Simulation summary

DFT-r2SCAN run on ScSi₄V, (110)-oriented film, roughly 8 angstroms thick, using the ordered phase's crystallographic axes, outermost scandium atoms replaced by magnesium (remark: doubtful: the cells may differ in a second way, such as a distortion that only some of them made, so their differences needn't come from the stated change) finished: density of states within about 0.2 eV of the Fermi level = 0.542 states/eV per atom
DFT-PBEsol run on tetragonal Ge₂W (I4/mmm), (100) surface, 8.3 Å thick finished: density of states within about 0.2 eV of the Fermi level = 0.519 states/eV per atom
DFT-PBEsol run on monoclinic AgAl₄ (C2/m) finished: density of states within about 0.2 eV of the Fermi level = 0.349 states/eV per atom
PBE+D3(BJ) run on monoclinic S₄TaZr (P2/m), 2D slab, 1 ML finished: density of states within about 0.2 eV of the Fermi level = 0.372 states/eV per atom
DFT-PBEsol run on rhombohedral GeMg₅ (R32), (101̄0) surface, 4.7 Å thick finished: density of states within about 0.2 eV of the Fermi level = 0.542 states/eV per atom
RPBE run on Au₂Sc, (001)-oriented film, approximately 13 Å thick finished: density of states within about 0.2 eV of the Fermi level = 0.650 states/eV per atom
DFT (LDA) run on theta-Al₂Cu (I4/mcm), (100) surface, 15.2 Å thick finished: density of states within about 0.2 eV of the Fermi level = 0.376 states/eV per atom
DFT (LDA) run on tetragonal Ge₃LaRh (I4mm), (100) surface, 4.4 Å thick finished: density of states within about 0.2 eV of the Fermi level = 0.698 states/eV per atom
vdW-DF-cx run on tetragonal Si₂Sr (I4₁/amd), (110) surface, 6.1 Å thick finished: density of states within about 0.2 eV of the Fermi level = 0.359 states/eV per atom
DFT-PBE run on monoclinic SbSe₄V (P2/m), 2D slab, 2-layer stack finished: density of states within about 0.2 eV of the Fermi level = 0.522 states/eV per atom, largest spin moment on one atom = 0.724 μB
DFT-PBEsol run on tetragonal AsBIn₂P₂ (I4̄m2), (100) surface, 5.7 Å thick finished: density of states within about 0.2 eV of the Fermi level = 0.169 states/eV per atom
DFT-PBE run on rhombohedral CoPd (R3̄m), (101̄0) surface, 4.6 Å thick finished: density of states within about 0.2 eV of the Fermi level = 1.259 states/eV per atom, spin polarisation near the Fermi level = -76.11 %, largest spin moment on one atom = 2.074 μB
WC run on hexagonal IrMn₃ (P6₃/mmc), (0001) surface, 4.0 Å thick (remark: doubtful) finished: density of states within about 0.2 eV of the Fermi level = 1.116 states/eV per atom
WC run on TiMoC2 (R-3m), (11-20) surface, 9.1 Å film finished: density of states within about 0.2 eV of the Fermi level = 0.432 states/eV per atom
SCAN run on NbSSe (P63mc), sheet, 3 layers finished: density of states within about 0.2 eV of the Fermi level = 0.875 states/eV per atom
PW91 run on tetragonal CdMgScSr (P4mm), (110) surface, 10.4 Å thick finished: density of states within about 0.2 eV of the Fermi level = 0.921 states/eV per atom